Calculations on the (10-2) surface of Sr4ON2 in P2/m with r2SCAN yield an E_surf of 0.49 J/m2.

With HSE06, we obtain for ZnAu₂SiSe₄ in I4̄ a calculated bandgap energy of 0.84 eV.

With r2SCAN, we obtain for AgInSi₂As₄ in I4̄ a mean atomic volume of 23.5 A^3/atom.

With r2SCAN, we obtain for Al5GeSe4 in P31m a magnetization M of 0.00 μB per atom.

Calculations on InGeSe3 in P-31m with r2SCAN+rVV10 yield a crystal density of 5.50 g/cm3, an energy above the lowest-energy combination of other phases of -41 meV per atom and a cohesive energy of 3.48 eV/atom.

With HSE06, we obtain for TmCuZn2O4 in P-3m1 (remark: 4f levels left out) a calculated bandgap energy of 2.86 eV.

With the study of a defect (r2SCAN+rVV10, against HSE06's band edges, with one trapped carrier's self-interaction removed), we obtain for a strontium substitutional on calcium (Sr(Ca)) in CaInS₂Cl in P3m1 an E_f(defect) at EF = (EV + EC)/2 for the most favorable chemical potentials of 0.43 eV.

Calculations on Mg₂As₂O₇ in P2₁/c with an optimally tuned hybrid (PBE-based, with a spin-orbit correction) yield a calculated band gap indirectness (E_dir − Eg) from the optimally tuned hybrid of 0.00 eV.